Simulation summary

PET-OMat-S (machine-learned potential) gives Ni4CuCo3 (space group P2/m, no. 10) a ΔHf of 0.0 eV per atom. HSE06 predicts that C15Bi2O15W3 (space group P-1, no. 2) (at 0.5 GPa) has a theoretical band gap Eg of 2.7 eV. r²SCAN+D3(BJ) predicts that Cu2Mo (space group I4/mmm, no. 139) has a volume per atom of 13 Å3/atom. PBEsol predicts that CsRbNa2Cd2O4 (space group C2) (-2.4% biaxial strain in the (001) plane) has an electron effective mass m* of 0.30 m0. PBEsol gives Ca2CuO3 (space group Immm) a N(E) within ~0.2 eV of EF of 0.117 states/eV per atom. MACE-MPA-0 (machine-learned potential) predicts that HfCa3GeO7 (space group I4mm, no. 107) has a volume per atom of 13 Å3/atom. r²SCAN predicts that CdSn3S4 (space group Pm-3m, no. 221) has a B0 of 64 GPa. r²SCAN gives GaCsTe2 (space group Ama2, no. 40) a ΔHf of -0.9 eV per atom. r²SCAN predicts that silver selenogallate (AgGaSe2) (space group P3m1, no. 156) has a ΔHf of -0.4 eV per atom. Experimentally, AgGaSe2 (I-42d) has a formation enthalpy of -239.4 kJ/mol (298 K, EMF). PBEsol gives HgRb2F6 (space group Fm-3m, no. 225) (-0.8% uniaxial strain along [001]) a volume per atom of 18 Å3/atom. rMS-RPBEl gives HfTi2PbO6 (space group Fm-3m, no. 225) (at 8 GPa) a volume per atom of 11 Å3/atom. MACE-MPA-0 (machine-learned potential) gives YInSe2 (space group Cccm, no. 66) a volume per atom of 27 Å3/atom. r²SCAN+D4 gives As2SSe2 (space group C2/m, no. 12) (at 1 GPa) a volume per atom of 23 Å3/atom. r²SCAN+D3(BJ) gives C10H4F2O2S (space group Pnma, no. 62) a theoretical minimum direct band gap of 3.819 eV. RPA@r²SCAN predicts that PdRuSc2 (space group Fm-3m, no. 225) has a ΔHf of -0.8 eV per atom. r²SCAN predicts that Ba5Hf4Se13 (space group I4/mmm) has a ΔHf of -1.9 eV per atom.